Calculated properties

DFT-PBEsol predicts that Li5PS (P4/mmm) has a single-crystal elastic constant C13 of 26.52 GPa, a single-crystal elastic constant C33 of 73.30 GPa, a single-crystal elastic constant C44 of 49.94 GPa, a VRH Poisson's ratio of 0.158, a longitudinal wave speed cL in a polycrystal of 7.560 km s⁻¹ and a polycrystalline transverse sound velocity of 4.816 km s⁻¹.
DFT (LDA) gives MnFeHfGe2 (I-4m2) a single-crystal elastic constant C13 of 145.4 GPa, a single-crystal elastic constant C33 of 264.4 GPa, a single-crystal elastic constant C44 of 65.80 GPa, a largest single-site spin moment (m_max) of 2.014 μB, an E_MCA (positive: easy axis, negative: easy plane) of -0.009 meV per atom and a magnetocrystalline anisotropy energy per unit volume (positive values favor an easy axis) of -0.104 MJ/m³.
DFT-HSE06 gives InMn (P4/mmm) a single-crystal elastic constant C13 of 39.86 GPa, a single-crystal elastic constant C33 of 102.3 GPa, a single-crystal elastic constant C44 of 17.85 GPa, a largest single-site spin moment (m_max) of 4.465 μB, a VRH Poisson's ratio of 0.307 and a longitudinal wave speed cL in a polycrystal of 3.710 km s⁻¹.
SOGGA11 gives AgBa2LiP2 (P-6m2) a single-crystal elastic constant C13 of 17.26 GPa, a single-crystal elastic constant C33 of 56.76 GPa, a single-crystal elastic constant C44 of 25.96 GPa, a VRH Poisson's ratio of 0.204, a longitudinal wave speed cL in a polycrystal of 3.999 km s⁻¹ and a polycrystalline transverse sound velocity of 2.438 km s⁻¹.